Calculated properties

With r2SCAN, we obtain for NaMoO2(AsO4) in Pca21 an average volume of sodium atoms by Bader partitioning of 9.3 Å^3, an average volume of molybdenum atoms by Bader partitioning of 9.0 Å^3, an average volume of arsenic atoms by Bader partitioning of 7.6 Å^3 and an average volume of oxygen atoms by Bader partitioning of 16.0 Å^3.
With r2SCAN, we obtain for Nb2MnSi2 in C2/m an average volume of niobium atoms by Bader partitioning of 14.9 Å^3, an average volume of manganese atoms by Bader partitioning of 11.9 Å^3 and an average volume of silicon atoms by Bader partitioning of 15.9 Å^3.
With r2SCAN, we obtain for Ru2O3F3 in R-3 an average volume of ruthenium atoms by Bader partitioning of 10.6 Å^3, an average volume of oxygen atoms by Bader partitioning of 13.1 Å^3 and an average volume of fluorine atoms by Bader partitioning of 12.9 Å^3.
With r2SCAN, we obtain for La2Ni15Rh2 in R-3m an average volume of lanthanum atoms by Bader partitioning of 18.9 Å^3, an average volume of nickel atoms by Bader partitioning of 12.1 Å^3 and an average volume of rhodium atoms by Bader partitioning of 15.1 Å^3.
Calculations on Cu2GaRuO4 in P-3m1 with r2SCAN yield an average volume of copper atoms by Bader partitioning of 14.3 Å^3, an average volume of gallium atoms by Bader partitioning of 7.0 Å^3, an average volume of ruthenium atoms by Bader partitioning of 11.3 Å^3 and an average volume of oxygen atoms by Bader partitioning of 10.6 Å^3.
Calculations on Th2Mn12P7 in P-6 with r2SCAN yield an average volume of thorium atoms by Bader partitioning of 20.2 Å^3, an average volume of manganese atoms by Bader partitioning of 11.5 Å^3 and an average volume of phosphorus atoms by Bader partitioning of 18.1 Å^3.
Calculations on CrN in Cmcm with r2SCAN yield an average volume of chromium atoms by Bader partitioning of 7.6 Å^3 and an average volume of nitrogen atoms by Bader partitioning of 10.1 Å^3.
Calculations on MgAg4Zn3 in Pmm2 with r2SCAN yield an average volume of magnesium atoms by Bader partitioning of 6.2 Å^3, an average volume of silver atoms by Bader partitioning of 19.9 Å^3 and an average volume of zinc atoms by Bader partitioning of 14.7 Å^3.
With r2SCAN, we obtain for B2 AgZn an average volume of silver atoms by Bader partitioning of 17.8 Å^3 and an average volume of zinc atoms by Bader partitioning of 13.1 Å^3.
With r2SCAN, we obtain for Hf3Zr2Si4 in P21/c an average volume of hafnium atoms by Bader partitioning of 14.6 Å^3, an average volume of zirconium atoms by Bader partitioning of 15.7 Å^3 and an average volume of silicon atoms by Bader partitioning of 21.6 Å^3.
With r2SCAN, we obtain for Nb4W2Ge3C3 in C2/c an average volume of niobium atoms by Bader partitioning of 12.8 Å^3, an average volume of tungsten atoms by Bader partitioning of 14.0 Å^3, an average volume of germanium atoms by Bader partitioning of 18.7 Å^3 and an average volume of carbon atoms by Bader partitioning of 10.8 Å^3.
Calculations on Ba2ZnAs2 in Ibam with r²SCAN+rVV10 yield an average volume of barium atoms by Bader partitioning of 29.4 Å^3, an average volume of zinc atoms by Bader partitioning of 14.6 Å^3 and an average volume of arsenic atoms by Bader partitioning of 38.8 Å^3.